Simulation summary

beta1-ZnNi (P4/mmm, No. 123) was studied in r2SCAN (remark: not checked against measurements), where its resistivity–mean free path product for transport along a, constant-λ approximation equals 13.6 ×10⁻¹⁶ Ω m², its ρλ along the c axis at constant λ equals 6.29 ×10⁻¹⁶ Ω m² and its product of bulk resistivity and electron mean free path, averaged over current directions, with constant mean free path equals 9.80 ×10⁻¹⁶ Ω m². a 2-atom Pt cluster on bare Si(100), with buckled dimers (p(2×2)) (lowest form found, including any reaction with the surface) was studied in r2SCAN+rVV10 (remark: this method missed its lab check; it reacts with the surface, and a lower structure may well be missing), where its formation energy per atom relative to the bulk metal equals 0.18 eV and its average binding energy per atom of the supported cluster, free-atom reference (positive = bound) equals 5.93 eV.